{"compound": "hafnium orthosilicate", "space_group": "I41/amd", "system": "interstitial In diffusion, path: the lowest for long-range travel along one line, charge +1", "method": "r²SCAN", "remark": "a rival form or path lies close; not checked against measurements", "lowest principal component of the activation elastic dipole tensor, transition state minus the orientation average of the ground state (positive if the crystal expands) [eV]": -1.4, "middle eigenvalue of ΔP = P_saddle − ⟨P_ground state⟩, with ⟨ ⟩ the average over orientations (positive for lattice expansion) [eV]": -0.4, "maximum eigenvalue of the elastic dipole difference P_saddle − ⟨P_gs⟩, with ⟨ ⟩ the average over orientations (positive = expansive) [eV]": 1.9}
{"compound": "amorphous phase of Y2Si2O7", "system": "reaction Si-O + NH3 → Si-NH2 + H-O of one molecule with one Si-O bond, at one 1.61 Å bond picked for a low transition state, with the attacked Si bonded to 4 O, and the leaving O to 1 Si and 2 Y at angles of 120° and 130° to the bond", "method": "rev-vdW-DF2 on r2SCAN+rVV10 geometries", "remark": "the same calculation in r2SCAN+rVV10 missed its lab check on reaction energies; a learned potential made the glass; other bonds change too; the search is unsure in glasses with a metal; the attacked bond doesn't fully break", "ΔE_r with respect to the isolated gas molecule and the empty glass host (exothermic if < 0) [eV]": 0.45}
{"compound": "copper", "space_group": "Fm-3m", "system": "(111) cleavage through a layer of substitutional Al on Cu sites, 2.01 Al per nm² or 1 per 9 primitive cells of the plane, neutral cell, cut between atomic planes 2.06 Å apart", "method": "RPBE on rescaled r2SCAN geometries", "remark": "the same calculation in r2SCAN missed its lab check", "change in relaxed work of separation per Al atom (bulk-to-surface segregation energy, negative if embrittling) [eV]": -0.04, "relative change in relaxed work of separation with respect to the pure crystal [%]": -0.5}
{"compound": "unsaturated bond on a Si atom bonded to three other Si atoms, close to the interface of SiO2 on Si(001)", "system": "0.7 Å into the Si from interface 2, total charge 0, reaction: Si-H + H2O → Si-OH + H2", "method": "HISS", "remark": "one path at one site in one model; not checked against measurements", "E_TS − E_IS [eV]": 1.84, "back-reaction barrier, E_b,rev [eV]": 1.99, "energy change of the reaction (products minus reactants) [eV]": -0.15}
{"compound": "clean anatase TiO2(101) surface", "system": "Cl atom (bonded to Ti of the surface) of reacted SiHCl3 (split into Cl2HSi (on O and Ti) and Cl (on Ti)), coverage 0.86 per nm²", "method": "r2SCAN ΔSCF on r2SCAN+rVV10 geometries", "remark": "not checked against measurements; other products may be lower", "Cl 2p3/2 core-electron binding energy shift (ΔCEBE) relative to Cl bound to Si in an isolated SiHCl3 molecule [eV]": -3.39, "Cl 2p3/2 CLS in the initial-state approximation, relative to Cl bonded to Si in isolated SiHCl3 molecules [eV]": -1.34, "electronic relaxation part of the chlorine 2p3/2 XPS shift, referenced to Cl attached to Si in SiHCl3 vapour [eV]": -2.05}
{"compound": "P-doped silica glass (PSG, atomic P/Si = 1/8, Si32P4O74 supercell)", "system": "reaction P=O + H2 → P(H)-OH of one molecule with one P=O bond, at one 1.45 Å bond picked for a low product, with the attacked P bonded to 4 O, and the double bond's O to 1 P", "method": "rev-vdW-DF2 on r2SCAN+rVV10 geometries", "remark": "barely checked against measurements; the glass is a bond-switching model; other bonds change too; probably about 0.2 eV too low, to judge by coupled cluster on molecules; the highest of 2 saddles; a higher saddle may lie on the way", "relative TS energy ΔE_TS (w.r.t. the gas-phase reactant and guest-free glass) [eV]": 1.67, "reaction barrier measured from the molecule's most stable state beside the bond [eV]": 1.76}
{"compound": "α-cristobalite SiO2(101) with 4.9 Si–H per nm²", "system": "one impact of a neutral 25 eV Ar atom, incident along the normal, on a line that passes 0.66 Å from H 0.8 Å above the top and 1.16 Å from Si 0.5 Å below the top, slab at 0 K, at the moment of the greatest force on the projectile", "method": "PBEsol on r2SCAN geometries", "remark": "not checked against measurements; one trajectory, not a mean", "system potential energy measured from that of the unperturbed target and the free projectile [eV]": 12.76}
{"compound": "amorphous 3:1:1 indium-gallium-zinc oxide", "system": "O atom (bonded to 3 In and 1 Zn; 2.70 Å from the defect) at an O vacancy holding one H (charge +1; as H on metal; the missing O was bonded to 2 In, 1 Ga and 1 Zn; nearest metals Ga at 1.7 Å, In at 2.2 Å, In at 2.3 Å, Zn at 2.7 Å and Ga at 3.2 Å)", "method": "r²SCAN", "remark": "such values missed their lab check; a learned potential made the glass; includes a lasting rearrangement of the glass", "¹⁷O quadrupolar coupling constant C_Q [MHz]": 2.96, "EFG asymmetry parameter η": 0.51}
{"compound": "In on Al's site near the interface of amorphous Al2O3 on amorphous InGaZn4O7", "system": "0.3 Å into the amorphous Al2O3 from interface 2, at a site bonded to 4 O", "method": "TASK", "remark": "one site in one model; shallow levels aren't counted", "stable defect charge from VBM to CBM of amorphous InGaZn4O7 [e]": 0.00}
{"compound": "gaseous RhCp(CO)(SMe2)", "system": "name: carbonyl(cyclopentadienyl)(dimethyl sulfide)rhodium", "method": "G0W0@ωB97X-D3(BJ)//ωB97X-D3(BJ)", "remark": "not checked against measurements", "vertical ionization energy from occupied level 1 (counted from the HOMO, degenerate levels as one) [eV]": 6.6, "vertical ionization energy from occupied level 2 (counted from the HOMO, degenerate levels as one) [eV]": 7.4, "vertical ionization energy from occupied level 3 (counted from the HOMO, degenerate levels as one) [eV]": 8.2, "vertical ionization energy from occupied level 4 (counted from the HOMO, degenerate levels as one) [eV]": 8.7, "vertical ionization energy from occupied level 5 (counted from the HOMO, degenerate levels as one) [eV]": 8.9, "vertical ionization energy from occupied level 6 (counted from the HOMO, degenerate levels as one) [eV]": 9.8}
{"compound": "(111) face of bare silver", "system": "ordered monolayer of the phosphonic acid C11H23O3P (R-PO(OH)2 → RPO3H* + ½ H2, R = undec-10-enyl)", "method": "BEEF-vdW on rev-vdW-DF2 geometries", "remark": "this kind of calculation missed its lab check", "molecular areal density of lowest energy per molecule (candidates 3.47, 3.97 and 4.63) [molecules/nm²]": 3.97}
{"compound": "H transfer from adsorbed SiH3Cl to the surface, leaving adsorbed SiH2Cl, on Si-terminated C54-TiSi2(111) already bearing 4.4 CH3CH(CH3)O per square nanometer", "system": "1.36 nm² cell", "method": "rev-vdW-DF2", "remark": "this method missed its lab check on clean surfaces' barriers; the surface itself rearranges; the layer rearranges into a higher form than its reference, and a lower one may exist; the layer has a lower arrangement that the search missed; counts from the reactant's rearranged layer; the top may be too high, as its layer is in a higher form than the reactant's; the search may have missed a lower arrangement of the layer", "reverse activation barrier from the separately adsorbed products [eV]": 0.31}